As2BiCd3Sb3Sn3 (space group Cm) by GAM → formation energy 0.0 eV per atom
H6Li2Pt (space group Fm-3m), +3.6% biaxial strain in the (001) plane by r²SCAN → energy relative to the unstrained cell 4.387 meV/atom, mean in-plane stress, positive in tension 2.221 GPa
Co4NbV3 (space group I4/mmm) by AM05 → density of states within about 0.2 eV of the Fermi level 1.147 states/eV per atom
Zr4N4At3Br (space group Fmm2) by r2SCAN+D3(BJ) → density 6.338 g/cm³, mean distance to the nearest neighbour 2.423 Å, lattice constant a 7.492 Å, lattice constant b 8.202 Å, lattice constant c 19.29 Å, mean distance from the Zr site to its 4 nearest neighbours 2.154 Å
Ga3InP3Sb (space group R3m) by PET-OMAD-S (machine-learned potential) → bulk modulus 65 GPa
GaNbY (space group P4/nmm) by r²SCAN → resistivity at 300 K 27 μΩ cm
BiGa2LaO6 (space group R3) by SG4 → mean electron effective mass 0.46 electron masses
Nb2S8SnTi (space group P-1), +3% uniaxial strain along [001] by r2SCAN+D3(BJ) → lowest optical phonon at the zone centre (negative if imaginary) -65.55 cm⁻¹
GeOSc3 (space group Pm-3m) by MACE-MPA-0 (machine-learned potential) → longitudinal speed of sound in a polycrystal 5.721 km/s, transverse speed of sound in a polycrystal 3.058 km/s, elastic Debye temperature 394.7 K
EuGe2-type BaSi2, at 4 GPa by MS2 (remark: doubtful) → density of states within about 0.2 eV of the Fermi level 0.299 states/eV per atom
Al2ScZr3 (space group P-4m2) by AM05 → density of states within about 0.2 eV of the Fermi level 0.837 states/eV per atom
GaAlB2Sb4 (space group Pmm2) by HSE06 → mean electron effective mass 0.15 electron masses